First-principles data

Ti₃N (R-3c, no. 167) | SevenNet-0 (machine-learned potential) (remark: without LO-TO splitting) | ω_max(Γ) 458 cm⁻¹
Zn₂Sn₂SbP₃ (C2, no. 5) | DFT (LDA) | highest Gamma-point phonon wavenumber of the calculated cell 343.2 cm⁻¹ | enthalpy of mixing ΔH_mix from the I-42d end members ZnSnP₂ and ZnSnSb₂ 29.10 meV atom⁻¹
LiCa2SbO (P4/mmm) | DFT (LDA) | computed energy gap 0.3 eV
MgCd3SeS3 (Amm2) | DFT-PBEsol | orientationally averaged effective hole mass (harmonic average) 0.309 m₀ | G_VRH 16.84 GPa | modulus of elasticity (Hill average) 46.05 GPa | highest Gamma-point phonon wavenumber of the calculated cell 313.0 cm⁻¹ | Poisson's ratio (Voigt–Reuss–Hill average) 0.367 | aggregate compressional wave velocity V_P 4.247 km/s